Calculated properties

1. K3CoO3Br in P6_3/m: r2SCAN+U (remark: the magnetic order is undecided) net magnetization 0.12 Bohr magnetons per atom
2. TiBr2 in P-3m1: r2SCAN+U+rVV10 net magnetization 0.00 Bohr magnetons per atom
3. RbNiWCl6 in P-6m2: r2SCAN+U+rVV10 net magnetization 0.00 Bohr magnetons per atom
4. TaFeAs4 in Cm: PBE net magnetization 0.00 Bohr magnetons per atom
5. Mn(TeO3)2 in P2_1/c: PBE net magnetization 0.00 Bohr magnetons per atom
6. GdLuO3 in Pnma: r²SCAN net magnetization 0.00 Bohr magnetons per atom
7. LiMn4Sb3 in I-4m2: r2SCAN+rVV10 net magnetization 0.00 Bohr magnetons per atom
8. Li3La3W2O12 in P1: r²SCAN net magnetization 0.00 Bohr magnetons per atom
9. La2MnO4 in I4/mmm: r2SCAN+U (remark: the magnetic order is undecided) net magnetization 0.00 Bohr magnetons per atom
10. KCuCr2S4 in C2: r²SCAN (remark: the magnetic order is undecided) net magnetization 0.75 Bohr magnetons per atom
11. UNiAl in P-62m: r²SCAN net magnetization 0.00 Bohr magnetons per atom
12. SnF2 in P4_12_12: PBE net magnetization 0.00 Bohr magnetons per atom